Calculated properties

OFR2 gives AuGeSiP$_3$ (Cm) a density of states within about 0.2 eV of the Fermi level of 0.110 states/eV per atom.
TM predicts that Zr$_4$Ti$_2$B$_3$C (C2) has a density of states within about 0.2 eV of the Fermi level of 0.544 states/eV per atom.
r2SCAN predicts that HfV2N (P4/nmm) has a density of states within about 0.2 eV of the Fermi level of 0.848 states/eV per atom.
PBEsol gives Pt$_6$YB$_2$ (P6/mmm) a density of states within about 0.2 eV of the Fermi level of 0.290 states/eV per atom, a shear modulus (Hill average) of 53.99 GPa, a Young's modulus (Hill average) of 148.7 GPa, an elastic constant C11 of 312.2 GPa, an elastic constant C12 of 153.8 GPa and an elastic constant C13 of 113.8 GPa.
rSCAN gives IrTi$_5$ (P4/mmm) a density of states within about 0.2 eV of the Fermi level of 1.143 states/eV per atom.
LDA gives Zn$_3$S$_2$Se (Immm) a density of states within about 0.2 eV of the Fermi level of 0.179 states/eV per atom.
r2SCAN+SOC gives Ag$_2$BaSi$_2$ (I4/mmm) (+1% biaxial strain in the (110) plane) a density of states within about 0.2 eV of the Fermi level of 0.350 states/eV per atom, an energy relative to the unstrained cell of 1.789 meV/atom and a mean in-plane stress, positive in tension of 1.282 GPa.
r2SCAN gives TaHf$_3$N$_4$ (Pmm2) (+2.25% uniaxial strain along [100]) a density of states within about 0.2 eV of the Fermi level of 0.304 states/eV per atom, an energy relative to the unstrained cell of 8.851 meV/atom and a uniaxial stress, positive in tension of 10.84 GPa.
HSE12 gives Sc2PN (P4/mmm) (at 3 GPa) a density of states within about 0.2 eV of the Fermi level of 0.029 states/eV per atom.
PBEsol+SOC predicts that CuLi$_2$ (I4/mmm) has a density of states within about 0.2 eV of the Fermi level of 0.383 states/eV per atom and a mean Fermi velocity of 6.932 10⁵ m/s.
PBEsol+SOC predicts that LaCoP (I41md) (-0.8% biaxial strain in the (001) plane) has a density of states within about 0.2 eV of the Fermi level of 1.008 states/eV per atom.
r2SCAN gives MgHfZn6 (P4/mmm) a density of states within about 0.2 eV of the Fermi level of 0.471 states/eV per atom.
TM gives D022 VAl3 (I4/mmm) (+1.6% uniaxial strain along [100]) a density of states within about 0.2 eV of the Fermi level of 0.237 states/eV per atom, a mean Fermi velocity of 2.002 10⁵ m/s, an energy relative to the unstrained cell of 2.341 meV/atom and a uniaxial stress, positive in tension of 3.076 GPa.
optB86b-vdW gives CSi$_7$ (Cm) a density of states within about 0.2 eV of the Fermi level of 0.047 states/eV per atom.
AM05 predicts that Au$_5$Mo (Cmmm) (remark: not the ground state) has a density of states within about 0.2 eV of the Fermi level of 0.845 states/eV per atom, a spin polarisation near the Fermi level of -12.45 % and a largest spin moment on one atom of 1.508 μB.
PBEsol gives WRuAl (P3112) (on the lattice of WCuAl) a density of states within about 0.2 eV of the Fermi level of 0.685 states/eV per atom.